DFT results

With MACE-MPA-0 (machine-learned potential), we obtain for Na₂YAgI₅Br (P1, #1) a bulk modulus of 9 GPa.
Calculations on FrInS2 (C2/c) with PET-MAD-S 1.6+D3(BJ) (machine-learned potential) yield a bulk modulus of 17 GPa.
Calculations on LaZnPO (R3̄m, #166) with PBEsol yield a bulk modulus of 101 GPa.
Calculations on PdIn2 (I4/mcm) with HSE06 yield a bulk modulus of 83 GPa.
Calculations on Zn2LaSi2 (P4/mmm) with HSE06 yield a bulk modulus of 85 GPa.
Calculations on Ca₂Mg₃Al (R3̄m, #166) with PET-OMAD-S (machine-learned potential) yield a bulk modulus of 32 GPa.
Calculations on Sr₂IrBiO₆ (P1̄, #2) with r²SCAN (remark: not the ground state; doubtful) yield a bulk modulus of 133 GPa.
With r²SCAN, we obtain for Nb3Sb (Pm-3n) a bulk modulus of 182 GPa.
Calculations on CoRh₇ (Fm3̄m, #225) with HSE06 (remark: not the ground state) yield a bulk modulus of 262 GPa.
Calculations on MgHg₃SeTe₃ (R3m, #160) with PBEsol yield a bulk modulus of 42 GPa.
Calculations on Sc₂AlGa (P4/mmm, #123) with PBEsol yield a bulk modulus of 81 GPa.
Calculations on Sc₂InSe (R3m, #160) with MACE-MPA-0 (machine-learned potential) yield a bulk modulus of 60 GPa.